Calculated properties

RbKCu₄P₂ (space group I4̄m2) by r2SCAN+rVV10 → valence-band hole effective mass within the ab plane 0.41 m_e, c-axis hole mass m_h,c 1.4 m_e